According to DFT (r2SCAN), LaIr2GaSn (#129) has an Ir–Ga nearest-neighbor distance of 2.53 angstrom, an Ir–Sn nearest-neighbor distance of 2.62 angstrom and a La–Ir nearest-neighbor distance of 3.36 angstrom.
According to DFT (r2SCAN), NbW3Mo2 (#74) has a smallest molybdenum–molybdenum separation d_min of 2.70 angstrom, a W–Mo nearest-neighbor distance of 2.73 angstrom, a smallest tungsten–tungsten separation d_min of 2.74 angstrom and a Nb–Mo nearest-neighbor distance of 2.77 angstrom.
At the DFT (r2SCAN) level, Sr3ZnGe3 (C2/m) shows a smallest germanium–germanium separation d_min of 2.63 angstrom, a Zn–Ge nearest-neighbor distance of 2.63 angstrom and a Sr–Ge nearest-neighbor distance of 3.20 angstrom.
According to r2SCAN+rVV10, Ca4AuBiO (I4mm) has a Ca–O nearest-neighbor distance of 2.33 angstrom, a Ca–Au nearest-neighbor distance of 2.94 angstrom and a Ca–Bi nearest-neighbor distance of 3.25 angstrom.
According to DFT (r2SCAN), B2 PdZn (#221) has a Pd–Zn nearest-neighbor distance of 2.62 angstrom.
At the DFT (r2SCAN) level, AgRuO4F (#12) shows a Ru–O nearest-neighbor distance of 1.69 angstrom and an Ag–F nearest-neighbor distance of 2.17 angstrom.
At the r2SCAN+rVV10 level, Rb2CeU2S6 (#12) shows a U–S nearest-neighbor distance of 2.76 angstrom, a Ce–S nearest-neighbor distance of 2.85 angstrom and a Rb–S nearest-neighbor distance of 3.35 angstrom.
At the DFT (r2SCAN) level, Mg2AgZn16 (#160) shows a smallest zinc–zinc separation d_min of 2.52 angstrom, an Ag–Zn nearest-neighbor distance of 2.72 angstrom and a Mg–Zn nearest-neighbor distance of 3.03 angstrom.
According to r2SCAN+U+rVV10, Ni(NH3)2C2O4 (#15) has a N–H nearest-neighbor distance of 1.02 angstrom, a C–O nearest-neighbor distance of 1.25 angstrom and a Ni–N nearest-neighbor distance of 2.06 angstrom.
At the DFT (r2SCAN) level, AuSi (#12) shows a smallest silicon–silicon separation d_min of 2.35 angstrom and an Au–Si nearest-neighbor distance of 2.44 angstrom.
According to DFT (r2SCAN), Lu2TiO5 (#62) has a Ti–O nearest-neighbor distance of 1.86 angstrom and a Lu–O nearest-neighbor distance of 2.12 angstrom.
At the DFT (r2SCAN) level, Mn3Pd7Cu2 (#69) shows a Mn–Pd nearest-neighbor distance of 2.66 angstrom, a Pd–Cu nearest-neighbor distance of 2.67 angstrom and a smallest palladium–palladium separation d_min of 2.72 angstrom.
According to DFT (r2SCAN), Hf3Zr2TaN6 (#12) has a Hf–N nearest-neighbor distance of 2.22 angstrom, a Ta–N nearest-neighbor distance of 2.28 angstrom and a Zr–N nearest-neighbor distance of 2.29 angstrom.
According to r2SCAN+rVV10, NaTl5Br6 (#12) has a Na–Br nearest-neighbor distance of 2.97 angstrom and a Tl–Br nearest-neighbor distance of 3.23 angstrom.
At the DFT (r2SCAN) level, LaMoRuP2 (#119) shows a Mo–P nearest-neighbor distance of 2.36 angstrom, a Ru–P nearest-neighbor distance of 2.36 angstrom and a La–P nearest-neighbor distance of 3.32 angstrom.
According to DFT (r2SCAN), Ca3Zn4P2 (#189) has a smallest zinc–zinc separation d_min of 2.62 angstrom, a Zn–P nearest-neighbor distance of 2.74 angstrom and a Ca–P nearest-neighbor distance of 2.93 angstrom.